boundary diffusion of Mo along the commensurate (coincidence) Ir(111)/3C-SiC(111) interface, Si termination, coincidence-site match of 4:3 surface cells, θ = 30°, SiC strain 1.9%, 1.9% / RPBE (remark: the same calculation in r2SCAN missed its lab check; an idealized interface) / energy of the substitutional Mo above the most stable state of Mo there: 0.00 eV / energy of the pair of substitutional Mo and a vacancy on Ir sites above the most stable state of Mo there: 1.12 eV
Mo atom migration along the coincidence-matched Rh(111)/TiN(111) heterointerface with Ti-terminated TiN, coincidence-site match of 16:13 surface cells, θ = 13.9°, TiN strain -0.4%, -0.4% / RPBE (remark: the same calculation in r2SCAN missed its lab check; an idealized interface) / energy of the substitutional Mo above the most stable state of Mo there: 0.00 eV
Mo diffusion along the fcc Ir Σ3[1-10](111) STGB / r2SCAN (remark: this method missed its lab check) / energy of the substitutional Mo above the most stable state of Mo there: 0.00 eV / energy of the pair of substitutional Mo and a vacancy on Ir sites above the most stable state of Mo there: 1.16 eV
Mo atom migration along the coincidence-matched Ir(111)/TiN(111) heterointerface with Ti-terminated TiN, coincidence-site match of 16:13 surface cells, θ = 13.9°, TiN strain 0.8%, 0.8% / RPBE (remark: the same calculation in r2SCAN missed its lab check; an idealized interface) / energy of the substitutional Mo above the most stable state of Mo there: 0.00 eV